Computed values

Crystal & Case & Functional & Remark & NQCC C_Q for ¹⁷O [MHz] \\
\hline
InGaZnO$_{4}$ in the amorphous phase & O atom (bonded to 1 In, 1 Ga and 1 Zn; 3.55 Å from the defect) at an O vacancy holding two H (charge +2; as one H on metal and a hydroxyl; the missing O was bonded to 2 In and 1 Ga; nearest metals Ga at 1.8 Å, In at 2.1 Å, In at 3.0 Å, Ga at 3.7 Å and Ga at 3.7 Å) & HSE06 on r2SCAN geometries & such values missed their lab check; a learned potential made the glass & 6.04 \\